Simulation summary

orthorhombic beryllium silicon nitride (Pna2_1), external pressure of 5 GPa by PBEsol (remark: without LO-TO splitting) -> maximum zone-center phonon frequency (no LO-TO splitting) 946 1/cm
HgMgO2 (R-3m) by PBEsol (remark: without LO-TO splitting) -> maximum zone-center phonon frequency (no LO-TO splitting) 669 1/cm
In2ZrSi (I4/mmm) by PET-OMat-S (machine-learned potential) (remark: without LO-TO splitting) -> maximum zone-center phonon frequency (no LO-TO splitting) 188 1/cm
Ca2RbCsSb2 (P4mm), at the lattice parameters of CsRbCa2Bi2 by PBEsol (remark: without LO-TO splitting) -> maximum zone-center phonon frequency (no LO-TO splitting) 186 1/cm
PdCoZr4 (P4/mmm), at the lattice parameters of Ti4CoPd by MACE-MPA-0 (machine-learned potential) (remark: without LO-TO splitting) -> maximum zone-center phonon frequency (no LO-TO splitting) 281 1/cm
GaZnBa (P-6m2) by r2SCAN (remark: without LO-TO splitting) -> maximum zone-center phonon frequency (no LO-TO splitting) 178 1/cm
Mg2GaSn (I4/mmm) by PET-MAD-S 1.6 (machine-learned potential) (remark: without LO-TO splitting) -> maximum zone-center phonon frequency (no LO-TO splitting) 237 1/cm
Pt2LaGe2 (I4/mmm) by PET-OMAD-S (machine-learned potential) (remark: without LO-TO splitting) -> maximum zone-center phonon frequency (no LO-TO splitting) 241 1/cm
Cd3TeS2 (C2) by Stillinger-Weber (force field) (remark: doubtful; without LO-TO splitting) -> maximum zone-center phonon frequency (no LO-TO splitting) 312 1/cm
Pt3Cd (Pm-3m), on the lattice of Pt3In by r2SCAN (remark: without LO-TO splitting) -> maximum zone-center phonon frequency (no LO-TO splitting) 184 1/cm
AgMg2Sb (Fm-3m) by PBEsol (remark: without LO-TO splitting) -> maximum zone-center phonon frequency (no LO-TO splitting) 196 1/cm
In3Al3P2As4 (P3m1) by MACE-MPA-0 (machine-learned potential) (remark: without LO-TO splitting) -> maximum zone-center phonon frequency (no LO-TO splitting) 398 1/cm